Computed values

## NO adsorbed on fluorinated β-Ga2O3(010) with 2.9 terminal and 8.7 bridging F per nm², adsorbed without dissociation, 0.73/nm²
r²SCAN+rVV10 results
remark: the surface is metastable, as it has a lower form
min. d(N–Ga), adsorbate N to surface Ga: 2.26 Å
maximum change in N–O bond length upon adsorption: -0.013 Å